DFT results

Hf1 Se2 [No. 194]
functional: rev-vdW-DF2
volume: 25 Å³ per atom

ordered In0.5Ga0.5Se0.5Te0.5 [No. 160]
functional: LDA
remark: doubtful: it includes the strain energy of another functional's geometry
formation energy: -0.3 eV per atom

Cu1 Ge2 O5 Sn1 [No. 156]
functional: rev-vdW-DF2
volume: 15 Å³ per atom

ordered HfS1.75Se0.25 [No. 160]
functional: BLYP
volume: 25 Å³ per atom

ordered AlSe0.75S0.25 [No. 156]
functional: PET-MAD-S 1.6+D3(BJ) (machine-learned potential)
volume: 24 Å³ per atom

Si11 Sn1 [No. 156]
functional: GGA-PBEsol
volume: 21 Å³ per atom

Al2GaNP2 [P3m1], at 4.5 GPa
functional: GGA-PBE
lattice constant a: 3.622 Å
lattice constant c: 8.914 Å
density: 3.274 g/cm³
mean distance to the nearest neighbour: 2.127 Å
shortest distance from Ga to its first shell of neighbours: 2.162 Å
longest distance from Ga to its first shell of neighbours: 2.326 Å

anatase TiO2, +1% biaxial strain in the (110) plane
functional: PBE0
theoretical smallest direct gap: 4.614 eV
measured: unstrained TiO2 (anatase, I41/amd): smallest direct gap 3.5 eV

Y2S2Se [P-3m1]
functional: HSE03
theoretical band gap: 2.0 eV

CdZn5S5Te [P3m1]
functional: MACE-MPA-0 (machine-learned potential)
formation energy: -0.7 eV per atom

SbNi2GaO6 [R3]
functional: r²SCAN
net magnetic moment: 0.0 μB per atom

CdMnSeTe [R3m], +2% uniaxial strain along [0001]
functional: GGA-PBEsol
remark: not the ground state
mean transverse strain: -0.586 %

ZrTiN2 [P-6m2], -0.75% biaxial strain in the (0001) plane
functional: PET-MAD-S 1.6 (machine-learned potential)
volume: 11 Å³ per atom

Co2 Mn1 Pt1 [No. 99]
functional: GGA-PBE
density: 12.02 g/cm³
mean distance to the nearest neighbour: 2.524 Å
lattice constant a: 2.765 Å
lattice constant c: 13.30 Å
mean distance from the Pt site to its 8 nearest neighbours: 2.680 Å

Co1 Ge1 Ni1 Si1 [No. 4]
functional: PET-OMat-S (machine-learned potential)
formation energy: -0.3 eV per atom

SiC [P3m1], -1.5% biaxial strain in the (10-10) plane
functional: PBE+D3(BJ)
theoretical band gap: 1.8 eV
measured: unstrained SiC (4H, P63mc): band gap 3.23 eV (300 K)

K1 O2 Sb1 [No. 15]
functional: HSE06@PBE
theoretical smallest direct gap: 2.869 eV

C [Fd-3m], +1.2% biaxial strain in the (001) plane
functional: PBEsol0
theoretical smallest direct gap: 7.372 eV
measured: unstrained C (diamond, Fd-3m): smallest direct gap 7.4 eV (single crystal, 300 K, type IIa, optical)

Bi1 Ni1 O3 [No. 161], spins alternating (0001) planes
functional: GGA-PBE
remark: doubtful
net magnetic moment: 0.0 μB per atom

Au6 Co2 Sn3 Sr3 [No. 12]
functional: GGA-PBE
net magnetic moment: 0.2 μB per atom

Li1 Mn1 S2 [No. 166], -2.25% biaxial strain in the (10-10) plane
functional: PET-OMat-S (machine-learned potential)
remark: not the ground state
energy relative to the unstrained cell: 0.143 meV/atom
mean in-plane stress, positive in tension: -0.530 GPa

ordered In2.5Ga0.5N2As [No. 157]
functional: GGA-PBEsol
volume: 18 Å³ per atom

scheelite-type NaLaW2O8 [No. 82], +3% uniaxial strain along [001]
functional: GGA-PBE
mean electron effective mass: 1.78 electron masses

Bi2 O4 Sr1, atomically thin sheet, +1.5% biaxial strain in its plane
functional: HSE06@PBE
ionization potential: 5.9 eV